InTi₃C₂ in P6₃/mmc, #194 by r²SCAN → crystal density 5.84 g/cm3, energy above the convex hull of competing phases -16 meV per atom, cohesion energy 6.16 eV per atom, Fermi-level density of states 0.28 per eV per atom
SnBeSb₂ in I4̄2d, #122 by r²SCAN+rVV10 → crystal density 5.54 g/cm3, energy above the convex hull of competing phases -18 meV per atom, cohesion energy 3.26 eV per atom
ordered Mg₀.₇₅Zn₀.₂₅O in Pmn2₁, #31 by r²SCAN → crystal density 3.56 g/cm3, energy above the convex hull of competing phases 82 meV per atom, cohesion energy 4.80 eV per atom
Ga₂Mg₃Se₆ in R3, #146 by r²SCAN+U → crystal density 3.90 g/cm3, energy above the convex hull of competing phases 44 meV per atom
ordered SiTe₀.₈₇₅S₀.₁₂₅ in R3m, #160 by r²SCAN+rVV10 → crystal density 4.92 g/cm3, energy above the convex hull of competing phases 363 meV per atom, cohesion energy 3.47 eV per atom
Mo₂Ca₃O₇ in Cmc2₁, #36 by r²SCAN → crystal density 4.67 g/cm3, energy above the convex hull of competing phases 44 meV per atom, cohesion energy 5.82 eV per atom
HfTa2C2 in Immm by r²SCAN → crystal density 13.70 g/cm3, energy above the convex hull of competing phases 87 meV per atom, cohesion energy 8.26 eV per atom, Fermi-level density of states 0.28 per eV per atom
Ba₂Sb in I4/mmm, #139 by r²SCAN+rVV10 → crystal density 5.15 g/cm3, cohesion energy 3.52 eV per atom, Fermi-level density of states 0.448 per eV per atom; vs expt.: density = 5.23 g/cm³ (La2Sb type, X-ray diffraction)
1T-MoS2 in P-3m1 by optB86b-vdW → crystal density 5.02 g/cm3, energy above the convex hull of competing phases 270 meV per atom, Fermi-level density of states 0.42 per eV per atom; vs expt.: MoS2 (hexagonal, molybdenite, P63/mmc): density = 5.06 g/cm³ (288 K)
HgCuAgSiS₄ in I4̄, #82 by r²SCAN+rVV10 → crystal density 5.37 g/cm3, energy above the convex hull of competing phases -3 meV per atom
double perovskite WNiSr₂O₆ in I4/m, #87 by r²SCAN+U → crystal density 6.94 g/cm3, energy above the convex hull of competing phases -33 meV per atom; vs expt.: WNiSr2O6 (tetragonal double perovskite, I4/m): density = 6.97 g/cm³ (powder, nanostructure, 292 K, X-ray density, nanocrystalline, 49 nm crystallites, XRD Rietveld refinement)
distorted infinite-layer FeCaO₂ by r²SCAN+U → crystal density 4.15 g/cm3, energy above the convex hull of competing phases 35 meV per atom
AlNbO4 in P2/c by r²SCAN → crystal density 5.07 g/cm3, energy above the convex hull of competing phases 15 meV per atom, cohesion energy 6.64 eV per atom
rhombohedral LaOF by r²SCAN → crystal density 6.04 g/cm3, energy above the convex hull of competing phases -58 meV per atom, cohesion energy 6.71 eV per atom; vs expt.: LaOF (phase not stated): density = 6.02 g/cm³
skutterudite Ir₂Sn₃S₃ in R3̄, #148 by r²SCAN → crystal density 8.28 g/cm3, energy above the convex hull of competing phases -48 meV per atom, cohesion energy 4.67 eV per atom; vs expt.: IrSn1.5S1.5 (alloy, skutterudite-type, ordered anions, R-3): density = 8.42 g/cm³ (298 K, X-ray density)
Ti₂LiS₄ in C2/m, #12 by r²SCAN → crystal density 3.04 g/cm3, energy above the convex hull of competing phases -6 meV per atom, cohesion energy 4.86 eV per atom, Fermi-level density of states 0.44 per eV per atom